Simulation summary

According to PBEsol, RhCo2Ni (Pmm2, No. 25) ([010] axis strained uniaxially by -1.2%) has a mean density of states in a window of roughly ±0.2 eV centred on E_F of 1.029 states/eV per atom, a spin polarization near the Fermi level of -37.68 % and a largest single-site spin moment (m_max) of 1.872 Bohr magnetons.
At the PBE level, lead zirconium oxide (PbZrO3) (Amm2, No. 38) (biaxial ε_∥ = +1.2%, (001) plane) shows a calculated band gap of 2.70 eV.